First-principles data

VSn3Se3Te5 in #156, in the Mo3VSe3Te5 lattice; rev-vdW-DF2; net magnetic moment μ 0.05 μB per atom
Pd3Mn7 in C2/m, on the lattice of Pd3Ni7; HSE03; net magnetic moment μ 2.82 μB per atom
CuGa4MnSe8 in R3m, on the lattice of CuIn4MnSe8; HSE06 hybrid DFT; net magnetic moment μ 0.28 μB per atom
Mg5FeY3 in #189; DFT (PBEsol) (remark: not the ground state); net magnetic moment μ 0.32 μB per atom
Co4NiRu in #12; r2SCAN meta-GGA; net magnetic moment μ 1.60 μB per atom
CrZr5N6 in #12; HSE06 hybrid DFT (remark: not the ground state); net magnetic moment μ 0.24 μB per atom
AlMnNb in #194, FM; HISS; net magnetic moment μ 0.96 μB per atom
Mn3GeSn2 in #191, AFM stacking of FM (0001) layers; optB88-vdW; net magnetic moment μ 0.00 μB per atom
BiFeO3 in P4mm, +1.2% uniaxial strain along [110]; PBEsol+U; net magnetic moment μ 0.00 μB per atom; vs measured: BiFeO3 (perovskite): saturation moment per atom = 0.01 μB (in a saturating field, 5 K, weak ferromagnetism of canted antiferromagnet, epitaxial film, SQUID magnetometry)
Fe7Sn in I4/mmm, -1% uniaxial strain along [001]; r2SCAN meta-GGA; net magnetic moment μ 2.22 μB per atom
PtCo4Fe in #191, shear strain of +3% between the [0001] and [11-20] directions; HSE06 hybrid DFT; net magnetic moment μ 1.88 μB per atom
Cu5NiPt4 in #123, ε_biax = +1% in the (001) plane; DFT-LDA; net magnetic moment μ 0.00 μB per atom
UNi2P2 in I4/mmm; PBEsol+SOC; net magnetic moment μ 0.27 μB per atom
CrNa3H6 in #12; HSEsol; net magnetic moment μ 0.30 μB per atom
IrNiPd4 in Amm2, +0.75% biaxial strain in the (001) plane; DFT (PBEsol); net magnetic moment μ 0.32 μB per atom
NiCuBaF6 in #5; sX-LDA; net magnetic moment μ 0.33 μB per atom
Fe2Sr3O4F2 in #139; r2SCAN meta-GGA; net magnetic moment μ 0.68 μB per atom
GaFeMn2N in #123; r2SCAN meta-GGA; net magnetic moment μ 1.81 μB per atom
AlCuNiCo in #99; vdW-DF-cx; net magnetic moment μ 0.41 μB per atom
Ti5Co4Pt in P4/mmm; rMS-RPBEl; net magnetic moment μ 0.35 μB per atom
NiPb2F6 in #164, in the Ba2NiF6 lattice; WC; net magnetic moment μ 0.22 μB per atom
BaCoO2 in P4/nmm; r2SCAN meta-GGA (remark: not the ground state); net magnetic moment μ 0.75 μB per atom
Sc5CoGa4 in P4/mmm, -1% biaxial strain in the (001) plane; PBEsol+SOC; net magnetic moment μ 0.06 μB per atom
tricobalt nitride (Co3N) in #182; DFT-LDA; net magnetic moment μ 0.56 μB per atom